DFT results

Within WC, the N_C defect in Hf2CSn MAX phase (25% N) is found to have a density of states within about 0.4 eV of the Fermi energy of 0.367 states/eV per atom.
A neutral Si vacancy in ZrCuSiP (space group P4/nmm) (32-atom cell) was studied in DFT-PBEsol, where its density of states within about 0.4 eV of the Fermi energy equals 0.224 states/eV per atom.
HfTa2Si6 (space group C222, No. 21) was studied in DFT-PBEsol, where its density of states within about 0.4 eV of the Fermi energy equals 0.233 states/eV per atom.
The v_H^{×} defect in V2H (divanadium hydride) (space group I41/amd, No. 141) (24-atom cell) was studied in DFT-PBE, where its density of states within about 0.4 eV of the Fermi energy equals 0.778 states/eV per atom.
Within DFT-PBE, HfTaNbC3 (space group P3m1, No. 156) is found to have a density of states within about 0.4 eV of the Fermi energy of 0.294 states/eV per atom.
rutile-type chromium dioxide was studied in DFT-PBEsol, where its density of states within about 0.4 eV of the Fermi energy equals 0.345 states/eV per atom, its near-E_F spin polarization equals 97.51 % and its max. atomic spin moment m_s equals 2.064 μB.
The Mo_Fe^{×} defect (10-fold site) in Mo3Fe3Al2C2 (space group P-4m2, No. 115) (30-atom cell) was studied in DFT-PBE, where its density of states within about 0.4 eV of the Fermi energy equals 0.799 states/eV per atom, its near-E_F spin polarization equals -22.22 %, its net spin magnetic moment per cell equals 13.65 μB and its max. atomic spin moment m_s equals 1.734 μB.
Within DFT (r2SCAN), Fe3CoNi2 (space group P4/mmm, No. 123) (under +1% of biaxial strain in the (001) plane) is found to have a density of states within about 0.4 eV of the Fermi energy of 0.758 states/eV per atom, a near-E_F spin polarization of -65.09 % and a max. atomic spin moment m_s of 2.957 μB.
Within DFT-PBE, the Si_C^{×} defect in Si2CGe (space group P63mc, No. 186) (32-atom cell) is found to have a density of states within about 0.4 eV of the Fermi energy of 0.180 states/eV per atom.
Within DFT (r2SCAN), the Si_Ge^{×} defect in WMoGeSi3 (space group P4mm, No. 99) (24-atom cell) is found to have a density of states within about 0.4 eV of the Fermi energy of 0.112 states/eV per atom.
CaPdAuSi2 (space group F222, No. 22) was studied in DFT (r2SCAN), where its density of states within about 0.4 eV of the Fermi energy equals 0.389 states/eV per atom.
Within DFT-PBE, HfWN2 (space group P3, No. 143) is found to have a density of states within about 0.4 eV of the Fermi energy of 0.150 states/eV per atom.
Cl substituting for Se (site 5 of 5) in Nb4S3Se5 (space group P3m1) (1 in 15) was studied in PBE+D3(BJ) (remark: doubtful), where its density of states within about 0.4 eV of the Fermi energy equals 0.680 states/eV per atom.
Within DFT-PBE, SrNb3O6 (space group R3m, No. 160) is found to have a density of states within about 0.4 eV of the Fermi energy of 0.440 states/eV per atom.
Within PW91, CaF2-type cobalt disilicide is found to have a density of states within about 0.4 eV of the Fermi energy of 0.362 states/eV per atom.
delta-AuSn (space group P63/mmc, No. 194) was studied in DFT-PBE (remark: doubtful), where its density of states within about 0.4 eV of the Fermi energy equals 0.326 states/eV per atom.